According to r²SCAN, WC-type hafnium monosulfide has a compression modulus of 160 GPa. According to r²SCAN, a (1-10)-oriented triclinic Mn13Ge2 surface in P-1, No. 2 has a work function φ of 3.60 eV. At the r²SCAN level, C16 Zr2Ni in I4/mcm, No. 140 shows a net magnetization of 0.00 μB per atom. According to r²SCAN, CaPd3O4 in Pm-3n has a net magnetization of 0.00 μB per atom.